[r²SCAN+rVV10] gallium tantalate (GaTaO₄) in P2₁: density = 8.53 g/cm³, energy above competing phases = 66 meV/atom, cohesive energy = 6.48 eV/atom
[PBEsol] PaAs2 in P4/nmm: density = 10.01 g/cm³, states at Fermi level = 0.59 per eV per atom
[r2SCAN] Ca5Pd9Tl2B2 in P-6m2: density = 7.97 g/cm³, cohesive energy = 4.16 eV/atom, states at Fermi level = 0.341 per eV per atom
[r2SCAN] BeB2N2 in P3m1: density = 3.01 g/cm³, energy above competing phases = 491 meV/atom, cohesive energy = 5.81 eV/atom
[r2SCAN] ordered Ba₀.₅Sr₀.₅OsO₃ in P4/mmm: density = 9.15 g/cm³, energy above competing phases = 110 meV/atom, cohesive energy = 5.62 eV/atom, states at Fermi level = 0.18 per eV per atom
[r2SCAN] ZnBe₂Se₃ in Cmc2₁: density = 4.70 g/cm³, energy above competing phases = 13 meV/atom, cohesive energy = 3.67 eV/atom
[r²SCAN+rVV10] Sc₂TiO₅ in Cc: density = 3.94 g/cm³, energy above competing phases = 22 meV/atom, cohesive energy = 7.14 eV/atom
[r2SCAN] GdCu₂I₅ in C2/c: density = 5.44 g/cm³, energy above competing phases = 21 meV/atom, cohesive energy = 3.15 eV/atom